When ordered Ba0.5Ca0.5AgAs (space group P-3m1) (biaxially strained by -1% in the (11-20) plane) is calculated with r2SCAN meta-GGA, the lowest zone-centre optic mode frequency (negative when imaginary) is 39.84 cm-1. When TaNi2 (space group Cmmm) (on the lattice of TaRh2) is calculated with DFT (PBEsol), the lowest zone-centre optic mode frequency (negative when imaginary) is -46.07 cm-1. When WMn2 (space group Fd-3m) is calculated with SevenNet-l3i5 (machine-learned potential), the lowest zone-centre optic mode frequency (negative when imaginary) is 78.96 cm-1. We ran r2SCAN meta-GGA on HfTiN2O (space group I4mm) (+1.6% biaxial strain in the (110) plane) and found that its lowest zone-centre optic mode frequency (negative when imaginary) is 170.2 cm-1, its average ε_∞ is 6.305 and its long-wavelength index of refraction (isotropic average) is 2.511. When ZrSn2S6 (space group R-3) (using the ZrSn2Se6 cell parameters) is calculated with DFT-LDA, the lowest zone-centre optic mode frequency (negative when imaginary) is -48.96 cm-1. When ordered In0.25Ga0.5Al0.25Sb (space group I-4) is calculated with r2SCAN meta-GGA, the lowest zone-centre optic mode frequency (negative when imaginary) is 55.16 cm-1. We ran AM05 on MgHfPd2 (space group Fm-3m) and found that its lowest zone-centre optic mode frequency (negative when imaginary) is 103.4 cm-1. When LaNi2Si (space group Pmmn) is calculated with HSE12, the lowest zone-centre optic mode frequency (negative when imaginary) is 67.27 cm-1. We ran DFT (PBEsol) on Ba2OTe (space group P4/nmm) (+1.5% shear deformation between [001] and [100]) and found that its lowest zone-centre optic mode frequency (negative when imaginary) is 34.53 cm-1, its average ε_∞ is 5.525 and its long-wavelength index of refraction (isotropic average) is 2.351. We ran PET-MAD-S 1.6 (machine-learned potential) on VCuAl2 (space group P4/mmm) and found that its lowest zone-centre optic mode frequency (negative when imaginary) is 189.7 cm-1. We ran DFT (PBEsol) on ScMoN3 (space group Ama2) (biaxially strained by +4.5% in the (100) plane) and found that its lowest zone-centre optic mode frequency (negative when imaginary) is -104.4 cm-1. We ran HSE06 hybrid DFT on NbPt (space group Pmma) and found that its lowest zone-centre optic mode frequency (negative when imaginary) is 79.35 cm-1. When wurtzite ZnO (space group P63mc) (-0.75% biaxial strain in the (10-10) plane) is calculated with DFT (PBEsol), the lowest zone-centre optic mode frequency (negative when imaginary) is 87.00 cm-1, the κ_l,avg (300 K) is 45.64 W/(m K), the κ_lat ⊥ c at 300 K is 43.71 W/(m K), the lattice thermal conductivity κ_L along c at 300 K is 49.51 W/(m K) and the orientation-averaged phonon thermal conductivity at 300 K for isotopically pure material is 50.56 W/(m K). Experiment gives unstrained ZnO (P63mc) a thermal conductivity of 54 W/(m K) (single crystal, along c, 300 K). Experiment gives unstrained ZnO (wurtzite, P63mc) a thermal conductivity of 0.54 W/(cm K) (300 K) and a thermal conductivity of 60 W/(m K) (in the basal plane). When Al5B2P2Sb5 (space group R3m) is calculated with PET-MAD-S 1.6 (machine-learned potential), the lowest zone-centre optic mode frequency (negative when imaginary) is 33.22 cm-1. When HfFeIrZn (space group F-43m) (using the TiFeIrZn cell parameters) is calculated with r2SCAN meta-GGA (remark: doubtful: the run may have ended in a false, metastable or unconverged electronic or spin state), the lowest zone-centre optic mode frequency (negative when imaginary) is -159.3 cm-1. We ran r2SCAN meta-GGA on ordered BeSn0.5Si0.5P2 (space group I-4) and found that its lowest zone-centre optic mode frequency (negative when imaginary) is 139.6 cm-1, its average ε_∞ is 9.331 and its long-wavelength index of refraction (isotropic average) is 3.055.